Computed values

Crystal & Space group & Case & Functional & Remark & Result \\
\hline
Hf$_{4}$C$_{3}$S & P6$_{3}$/mmc & V$_{\mathrm{C}}^{0}$ center (site 1 of 2), supercell size: 48 atoms & DFT-PBEsol & - & density of states within about 0.4 eV of the Fermi level 0.277 states/eV per atom \\
MgPdO$_{3}$ & R-3 & - & DFT-PBEsol & - & formation energy -1.45 eV/atom \\
AgCuS6 & C2/m & sheet, 2 layers & TM & - & work function 5.00 eV \\
Na$_{2}$TiF$_{6}$ & P-31m & - & DFT-PBEsol & - & median energy of the optical transitions 8.959 eV \\
Mn$_{2}$Ge(10-10) & P6$_{3}$/mmc & t$_{film}$ = 7.1 Å & DFT (r2SCAN) & doubtful: it includes the strain energy of another functional's geometry & surface energy 1.28 J/m2 \\
TaMnB$_{4}$ & P6/mmm & V$_{\mathrm{B}}^{0}$ center, supercell size: 48 atoms, reference: pure elements & DFT (LDA) & doubtful: it includes the strain energy of another functional's geometry & formation energy 1.08 eV \\
WMoS$_{2}$Se$_{2}$ & - & N$_{\mathrm{S}}$ center (next to 2 Mo and 1 W) in a sheet, substitution level 1/12 & DFT (r2SCAN) & - & net spin moment of the cell 1 μB; largest spin moment on one atom 0.237 μB \\
Mo$_{3}$CP & Cmcm & - & PET-OMat-S (machine-learned potential) & - & volume 12.9 Å³/atom \\
Bi$_{2}$Ge$_{2}$O$_{7}$ & C2/m & - & DFT (r2SCAN) & - & lattice constant a 7.323 Å; lattice constant b 9.101 Å; lattice constant c 4.935 Å \\
V4CrMn3 & P4/mmm & (110) surface, 6.0 Å film & DFT (r2SCAN) & doubtful & mean distance to the nearest neighbour 2.479 Å; distance between the film's outermost nuclei 4.489 Å; shortest distance between two atoms 2.470 Å \\
Sc$_{4}$C$_{3}$ & I-43d & Fe$_{\mathrm{Sc}}$ center, substitution level 1/16 & TPSS & doubtful: it includes the strain energy of another functional's geometry & substitution energy 2.43 eV \\
CrIr$_{2}$Rh(100) & Ama2 & t$_{film}$ = 8.5 Å & MS-B86bl & - & work function 5.00 eV \\
Ba$_{3}$SrNb$_{2}$O$_{9}$ & P-3m1 & Sn$_{\mathrm{Nb}}$ center, substitution level 1/4 & DFT (r2SCAN) & - & lattice constant a 5.955 Å; lattice constant c 7.693 Å; mean distance from the doped site to its 3 nearest neighbours 2.035 Å; change in volume per atom 0.521 % \\
InSbO$_{3}$ & - & Ge$_{\mathrm{In}}$ center in a sheet, substitution level 1/6 & DFT-PBEsol & - & lattice constant a 5.360 Å; height between the outermost atoms 4.188 Å; mean distance from the doped site to its 6 nearest neighbours 2.066 Å; change in area per atom -1.395 % \\
Ag$_{2}$HgSnS$_{2}$Te$_{2}$ & Fmm2 & Au$_{\mathrm{Ag}}$ center, substitution level 1/8 & hybrid DFT (HSE06) & doubtful: it includes the strain energy of another functional's geometry & substitution energy 0.31 eV \\
K$_{3}$NO$_{3}$ & I4cm & Cl$_{\mathrm{O}}$ center (6-fold site), substitution level 1/12 & r²SCAN+D4 & - & theoretical widest gap near the Fermi level 1.232 eV; theoretical gap between filled and empty levels 0.000 eV \\
SrCuSeF & P4/nmm & Na$_{\mathrm{Sr}}$ center, 25% Na doping & TPSSh & doubtful & net spin moment of the cell 0.000 μB; largest spin moment on one atom 0.000 μB \\
MgC$_{2}$ & P4$_{2}$/mnm & Ba$_{\mathrm{Mg}}$ center, substitution level 1/8 & hybrid DFT (HSE06) & - & lattice constant a 4.080 Å; lattice constant c 5.149 Å; mean distance from the doped site to its 2 nearest neighbours 2.672 Å; change in volume per atom 12.20 % \\
MgZnSSe(10-10) & P6$_{3}$mc & t$_{film}$ = 10.4 Å & N12-SX & - & theoretical smallest direct gap 2.962 eV \\
Rb5H3Cl2 & C2/m & - & DFT-PBEsol & - & shear modulus (Hill average) 8.05 GPa; Young's modulus (Hill average) 20.21 GPa; Poisson's ratio (Hill average) 0.255; longitudinal speed of sound in a polycrystal 2.958 km/s; transverse speed of sound in a polycrystal 1.697 km/s \\
Mg$_{2}$RhAu(110) & Fm-3m & t$_{film}$ = 8.9 Å & MS1 & - & work function 4.25 eV \\
Al$_{3}$B$_{4}$N$_{6}$As & R3m & Ge$_{\mathrm{B}}$ center (site 1 of 4), 25% Ge doping & DFT (r2SCAN) & - & lattice constant a 3.003 Å; lattice constant c 53.16 Å; mean distance from the doped site to its nearest neighbour 1.983 Å; change in volume per atom 10.26 % \\
VNi(101) & P4/nmm & t$_{film}$ = 10.3 Å & DFT (LDA) & doubtful: it includes the strain energy of another functional's geometry & surface energy 3.37 J/m2 \\
PbZnTe$_{2}$ & - & V$_{\mathrm{Te}}^{0}$ center (next to 3 Pb) in a sheet, supercell size: 36 atoms & hybrid DFT (HSE06) & doubtful & electron affinity 4.47 eV \\
In$_{5}$P$_{3}$Sb$_{2}$ & Imm2 & - & PBEsol+D3(BJ) & doubtful: it includes the strain energy of another functional's geometry & formation energy -0.06 eV/atom \\
La2IrPt3Si4 & P-4m2 & neutral La-on-Pt antisite (4-fold site), 40-atom cell & hybrid DFT (HSE06) & - & density of states within about 0.4 eV of the Fermi level 0.326 states/eV per atom \\
MgZnHg$_{2}$STe$_{3}$ & Amm2 & - & PET-MAD-S 1.6 (machine-learned potential) & - & formation energy -0.50 eV/atom \\
Y$_{3}$MnAl$_{3}$Si$_{2}$ & P-62m & - & HSE03 & not the ground state & magnetic moment 0.34 μB/atom \\
BaYCuSe$_{3}$ & P2$_{1}$/m & - & hybrid DFT (HSE06) & - & volume 27.1 Å³/atom \\
LaPrLi$_{2}$In$_{10}$ & I4/mmm & - & optPBE-vdW & doubtful: it includes the strain energy of another functional's geometry & energy of mixing from LaLiIn5 and PrLiIn5 in the P4/mmm structure -0.712 meV/atom \\
Mg5Sc3 & Cmmm & Mn substituting for Sc (14-fold site), 1 in 12 & r²SCAN+rVV10 & doubtful: it includes the strain energy of another functional's geometry & substitution energy 0.57 eV \\
ScNiZn$_{3}$ & Pm-3m & Zn$_{\mathrm{Ni}}^{0}$ center, supercell size: 30 atoms & DFT (LDA) & - & density of states within about 0.4 eV of the Fermi level 0.484 states/eV per atom \\